Ba2SrPd in Immm, (010) surface, 12.1 Å film by r2SCAN+SOC → N(E) within ~0.2 eV of E_F 0.913 states/eV per atom
MnFe3PtNi3 in P4mm, (110) surface, 5.5 Å film by DFT (PBEsol) → N(E) within ~0.2 eV of E_F 0.915 states/eV per atom, spin polarization near E_F -48.71 %, largest atomic spin magnetic moment 3.830 Bohr magnetons
BaAu2Sn in R-3m by PBEsol+D3 → N(E) within ~0.2 eV of E_F 0.452 states/eV per atom, ⟨v_F⟩ 6.735 10⁵ m/s
TiFeCoSn in F-43m, (110) surface, 8.5 Å film by r2SCAN+rVV10 (remark: doubtful) → N(E) within ~0.2 eV of E_F 0.616 states/eV per atom, spin polarization near E_F -7.00 %, largest atomic spin magnetic moment 2.914 Bohr magnetons
CaNbB4(11-20) surface in P6/mmm, thickness t = 7.7 Å by HSE06 hybrid DFT → N(E) within ~0.2 eV of E_F 0.299 states/eV per atom
TiNbGe(10-10) surface in P-62m, thickness t = 11.9 Å by r2SCAN+SOC → N(E) within ~0.2 eV of E_F 0.758 states/eV per atom
V5GaAl2 in I4/mmm by HSE06 hybrid DFT → N(E) within ~0.2 eV of E_F 0.509 states/eV per atom
RhPt4, (110) thin film, parent-cubic {210} orientation, thickness of about 9 Å, with replacement of the outermost platinum by nickel by HLE17 → N(E) within ~0.2 eV of E_F 1.019 states/eV per atom, spin polarization near E_F -59.07 %, largest atomic spin magnetic moment 1.222 Bohr magnetons
Ta4CN(0 1 0) surface in C2/m, thickness t = 9.3 Å by r2SCAN meta-GGA → N(E) within ~0.2 eV of E_F 0.549 states/eV per atom
V3CrMn in Cmcm, (001) surface, 6.1 Å film by HSE06 hybrid DFT → N(E) within ~0.2 eV of E_F 0.757 states/eV per atom
YHf2Zr3N6(1 0 0) surface in C2/m, thickness t = 6.9 Å by r2SCAN meta-GGA → N(E) within ~0.2 eV of E_F 0.253 states/eV per atom
TaNb6Mo2 in C2/m by DFT (PBEsol) → N(E) within ~0.2 eV of E_F 1.061 states/eV per atom